Simulation summary

When missing O atom with H added, near the boundary of amorphous HfO₂ on amorphous SiO₂ (1.5 Å deep in a-SiO₂, measured from interface 1) is calculated with TASK (remark: one site in one model; the defect moves or rebonds away from this site; includes a wider rearrangement of the stack; the same calculation in HSE06 missed its lab check), the E_t − E_v (+1/-1), a-HfO₂ is 3.78 eV.
When O interstitial near the amorphous HfO₂/amorphous Al₂O₃ interface (host a-Al₂O₃, depth from interface 2: 5.1 Å, bonded neighbors: 2 O at q = +2, 3 Al at q = -2) is calculated with TASK (remark: one site in one model; one charge is only metastable; the glass itself may hold the carrier; the defect moves or rebonds away from this site; its depth differs with its charge; the same calculation in HSE06 missed its lab check), the E_t − E_v (+2/0), a-HfO₂ is 0.07 eV and the E_t − E_v (+1/0), a-HfO₂ is -0.26 eV.